First-principles data

rev-vdW-DF2 run on SiH3OC(CH3)(CHC(CH3)(O))* on Mo(110) (remark: this method missed its lab check on binding energies; a lower, chelated state may have been missed; some starts fell apart, so it may be short-lived) finished: ΔG_ads (harmonic approximation, 200 °C, 10 Pa) = -2.93 eV, ΔG_ads (harmonic approximation, 300 °C, 10 Pa) = -2.60 eV, ΔG_ads (harmonic approximation, 400 °C, 10 Pa) = -2.28 eV
rev-vdW-DF2 run on Ir(MeCp)(cod) adsorbed on Ir(111), cod: 1,5-cyclooctadiene (remark: this method missed its lab check on binding energies) finished: ΔG_ads (harmonic approximation, 200 °C, 10 Pa) = 0.04 eV, ΔG_ads (harmonic approximation, 300 °C, 10 Pa) = 0.33 eV, ΔG_ads (harmonic approximation, 400 °C, 10 Pa) = 0.62 eV
rev-vdW-DF2 run on SiI4 adsorbed on Si-terminated ZrSi2(021) (axes c < a < b) (remark: this method missed its lab check on binding energies; some starts fell apart, so it may be short-lived) finished: ΔG_ads (harmonic approximation, 200 °C, 10 Pa) = -0.33 eV, ΔG_ads (harmonic approximation, 300 °C, 10 Pa) = -0.07 eV, ΔG_ads (harmonic approximation, 400 °C, 10 Pa) = 0.19 eV
r²SCAN+rVV10//rev-vdW-DF2 run on SiFI3* on Si-terminated IrSi(011) (setting with b < a < c) (remark: the same calculation in rev-vdW-DF2 missed its lab check on binding energies; some starts fell apart, so it may be short-lived) finished: ΔG_ads (harmonic approximation, 200 °C, 10 Pa) = 0.44 eV, ΔG_ads (harmonic approximation, 300 °C, 10 Pa) = 0.70 eV, ΔG_ads (harmonic approximation, 400 °C, 10 Pa) = 0.96 eV